Simulation summary

Compound & Case & Theory & Lowest Wiberg bond order from In to the ligand's carbonyl O & Highest Wiberg bond order from In to the ligand's carbonyl O & Smallest Wiberg bond order among the In–OH2 bonds & Maximum In–OH₂ Wiberg bond index \\
\hline
aqueous [In(C5H7O2)2(H2O)2]⁺ & octahedral, singlet, ligand bound by 4 carbonyl O; ligand, in any protonation state: acetylacetonate & ωB97M-V/SMD//B3LYP-D4 with no outer waters & 0.38 & 0.40 & 0.27 & 0.28 \\